We ran SOGGA on the (110) surface of MgZr2Ti intermetallic [P4/mmm] (4.3 Å film) and found that its electron work function is 3.55 eV.
We ran OFR2 on Cu2Sb2SeSTe2 [P2/m] and found that its average electron effective mass is 0.10 mₑ.
We ran WC on the (110) surface of Ca2NH [Fd-3m] (8.8 Å film) and found that its ionization energy is 2.40 eV.
We ran DFT-r2SCAN on an iodine-on-selenium substitution in GeSe2 [C2/m] (1 in 24) (remark: doubtful: the moment doesn't fit the electron count, so bands are partly filled on this k-mesh) and found that its M_tot per cell is 0.750 μ_B and its maximum local spin moment is 0.086 μ_B.
We ran DFT-PBEsol on Ti3In3Al2 intermetallic [P-62m] and found that its K_0 is 100 GPa.
When Ga4TaNb3O16 [C2] is calculated with DFT-PBEsol (remark: doubtful), the hole effective mass m_h* harmonically averaged over directions is 2.091 mₑ.
We ran DFT-r2SCAN on the (010) surface of Ru2AgCu3 intermetallic [Amm2] (7.5 Å film) and found that its E_surf is 1.56 J/m^2.
We ran HISS on a sheet of TiS2I2 [P-1] (2 layers) and found that its EA is 4.58 eV.
We ran DFT-r2SCAN on Ti3Ta2NbGe4 (titanium tantalum niobium germanide) [Amm2] and found that its N(E) within ~0.4 eV of E_F is 0.368 states/eV per atom and its energy of mixing ΔE_mix (reference states: Ti3Ta3Ge4 and Ti3Nb3Ge4, both in space group Amm2) is -8.093 meV per atom.
We ran r2SCAN+D3(BJ)-ATM on Ta4Ru intermetallic [I4/m] and found that its cell volume per atom is 16.9 Å3/atom.
When HfNbTi3C5 (hafnium niobium titanium carbide) [I4mm] is calculated with DFT-HSE06, the N(E) within ~0.2 eV of E_F is 0.167 states/eV per atom.
When a neutral Co vacancy in TiIrCoAl [P4mm] (32-atom cell) is calculated with DFT-HSE06 (remark: doubtful: the cells may be in different spin or electronic states, so their differences needn't come from the stated change), the N(E) within ~0.4 eV of E_F is 0.219 states/eV per atom and the M_tot per cell is 5.423 μ_B.
We ran WC on LaZrNi4Ga2 intermetallic [P-6m2] (remark: doubtful: it includes the strain energy of another functional's geometry) and found that its formation enthalpy is -0.50 eV atom⁻¹.
We ran DFT-HSE06 on a GaAlSSe2(010) slab [Cc] (17.2 Å film) and found that its theoretical bandgap is 3.04 eV.
When WRu2Ir intermetallic [Cmcm] is calculated with rev-vdW-DF2, the cell volume per atom is 14.2 Å3/atom.
We ran PBE0 on monoclinic YbHO2 (remark: 4f levels left out) and found that its theoretical bandgap is 6.49 eV.
When the (101) surface of SrFe2P2 (strontium iron phosphide) [I4/mmm] (3.6 Å film) is calculated with DFT-r2SCAN, the N(E) within ~0.2 eV of E_F is 0.329 states/eV per atom, the spin polarisation near the Fermi level is 17.08 % and the maximum local spin moment is 2.359 μ_B.
We ran r2SCAN+rVV10 on the (11-20) surface of PtNiF2 (platinum nickel fluoride) [R-3m] (7.0 Å film) and found that its electron work function is 4.46 eV.
When Sc2GaAl3N6 (scandium gallium aluminum nitride) [P4mm] is calculated with DFT-HSE06, the theoretical widest band gap in the vicinity of the Fermi level is 1.871 eV and the theoretical energy separation between the highest filled and lowest empty states is 1.871 eV.
When K2SiAsP [Ima2] is calculated with vdW-DF3-opt1, the formation enthalpy is -0.51 eV atom⁻¹.
When a ruthenium-on-platinum substitution (site 3 of 3) in PtS (platinum sulfide) [P42/m] (12.5% Ru) is calculated with DFT-r2SCAN, the cell parameter a is 6.394 Å, the unit-cell edge length c is 6.703 Å, the mean distance between the dopant and its 4 nearest neighbours is 2.349 Å and the volume change per atom is -0.444 %.
When a potassium-on-strontium substitution in orthorhombic perovskite SrHfO3 [Pnma] (1 in 8) is calculated with DFT-PBEsol (remark: doubtful: the moment doesn't fit the electron count, so bands are partly filled on this k-mesh), the M_tot per cell is 0.650 μ_B and the maximum local spin moment is 0.050 μ_B.
We ran DFT-r2SCAN on CdPtSi [Pnma] and found that its N(E) within ~0.4 eV of E_F is 0.291 states/eV per atom.
When a chromium-on-molybdenum substitution (site 2 of 3) in TiMo3S2Se6 [P3m1] (1 in 12) is calculated with DFT-HSE06, the N(E) within ~0.4 eV of E_F is 0.065 states/eV per atom.